DFT results

DFT (r2SCAN) gives ZnBeS2 [Cm, No. 8] an occupation n_3d per Zn atom of 10, an occupied Zn 3d band center relative to the valence band maximum of -6.20 eV, an occupation n_3p per S atom of 4.9 and an occupied S 3p band center relative to the valence band maximum of -2.79 eV. r2SCAN+U gives BaNpVO6 [P312, No. 149] a volume per atom of 15.9 Å³/atom. DFT (r2SCAN) gives Hf4CoAu [P4/mmm, No. 123] a plasma energy ħω_p of 3.36 eV, an rms electron group velocity at EF of 3.42 ×10⁵ m/s, a ρλ of 19.3 ×10⁻¹⁶ Ω m², a smallest principal plasma frequency of 1.62 eV, an ωp,max of 3.95 eV and a ρλ product along the best axis of 14.0 ×10⁻¹⁶ Ω m². DFT (r2SCAN) predicts that ordered ScHf0.5Zr0.5P2 [P2/m, No. 10] has an ε2 at 0.5 eV excluding the intraband (Drude) term of 8.2, an ε2 at 0.75 eV excluding the intraband (Drude) term of 7.7, an ε2 at 1 eV excluding the intraband (Drude) term of 6.6, an ε2 at 1.25 eV excluding the intraband (Drude) term of 6.5, an ε2 at 1.5 eV excluding the intraband (Drude) term of 6.6 and an ε2 at 2 eV excluding the intraband (Drude) term of 7.7.